First-principles data

At the SevenNet-0 (machine-learned potential) level, Cu_Au^{×} in Cu4AuLa (F-43m) (24-atom cell, from the pure elements) shows a defect formation enthalpy ΔHf of 0.92 eV.
According to PET-OMAD-S (machine-learned potential), MgTiAu4 (P4/mmm) has an elastic constant C44 of 64.81 GPa and an isotropic Poisson ratio (VRH) of 0.392.
At the MACE-MPA-0 (machine-learned potential) level, Al3Rh3Ir2CoTi3 (Imm2) (remark: doubtful: it relaxed to a cell whose proportions differ from the given one's by over 8%) shows a mean atomic volume of 14.0 A^3/atom.
According to hybrid DFT (HSE06), Nb_In^{×} in InNb3 (P4/mmm) (32-atom cell) has a DOS within ~0.4 eV of EF of 0.546 states/eV per atom.
At the r²SCAN+SOC level, v_Si^{×} (site 2 of 7) in Sn4GeSi7 (Cm) (36-atom cell, from the pure elements) (remark: doubtful: it includes the strain energy of another functional's geometry) shows a defect formation enthalpy ΔHf of 1.33 eV.
According to hybrid DFT (HSE06), AlPtCa(100) surface (P4/nmm) (4.2 Å film) (remark: doubtful) has an electron work function of 2.64 eV.
According to hybrid DFT (HSE06), a thin (11-20)-oriented layer of Zn4RhIrSi2 (about 8 Å thick, with Co for the outermost Ir) has an electron work function of 4.89 eV.
According to WC, Sb_Ge (next to 3 Ge and 1 Si) in ordered Ge0.25Si0.75 (Pm) (1 in 8) (remark: doubtful: it includes the strain energy of another functional's geometry) has an energy of substitution of 0.80 eV.